First-principles data

crystal; system; functional; remark; quadrupole coupling C_Q of ¹¹⁵In [MHz]
amorphous InGaZnO4 of low density (4.75 g/cm³); In atom (bonded to 5 O at 2.09 to 2.16 Å), defect-free, quenched sample 5; HSE06 on r2SCAN geometries; "such values missed their lab check, which had only other elements; a learned potential made the glass"; 346